First-principles data

Ba3Ge2B6O16 in P-1, (010)-oriented surface, Ba termination above O by r²SCAN -> Ba surface-atom displacement along the outward normal, referenced to the slab center -0.37 angstrom
B2 YIr in Pm-3m, (100) surface, ending in half a plane of Ir over Y by r²SCAN -> Ir surface-atom displacement along the outward normal, referenced to the slab center -0.43 angstrom
dipotassium hexafluorotitanate in P-3m1, (01-11)-oriented surface, 2 F termination above F by r²SCAN -> F surface-atom displacement along the outward normal, referenced to the slab center -0.02 angstrom
YSbF8 in P2_1/m, (001)-oriented surface, half a layer of F termination above half a layer of F and Sb by r²SCAN -> F surface-atom displacement along the outward normal, referenced to the slab center 0.01 angstrom
Y3CoO6 in Cmc21, (010) surface, ending in 2 O over O and 3 Y by r2SCAN+U -> O surface-atom displacement along the outward normal, referenced to the slab center -0.24 angstrom
HfCuSi2 in P4/nmm, (100) surface, ending in HfCuSi2 over HfCuSi2 by r²SCAN -> Hf surface-atom displacement along the outward normal, referenced to the slab center -0.11 angstrom, Cu surface-atom displacement along the outward normal, referenced to the slab center -0.04 angstrom
GaCr(BO3)2 in R-3, (11-20)-oriented surface, O termination above 2 O by r2SCAN+U -> O surface-atom displacement along the outward normal, referenced to the slab center -0.30 angstrom
CuAuSn in I4/mmm, (101)-oriented surface, half a layer of Cu termination above Au by r²SCAN -> Cu surface-atom displacement along the outward normal, referenced to the slab center -0.59 angstrom